Computed values

- cubic La2O3 in Ia-3, Si on O's site: DD-RSH-CAM (remark: this charge state isn't settled) minimum Si–O interatomic distance in charge state +6 1.61 angstrom, Δr(Si) from the lattice site, q = +6 2.55 angstrom, minimum Si–O interatomic distance in charge state +5 1.62 angstrom, Δr(Si) from the lattice site, q = +5 2.60 angstrom, minimum Si–O interatomic distance in charge state +3 1.66 angstrom, Δr(Si) from the lattice site, q = +3 2.63 angstrom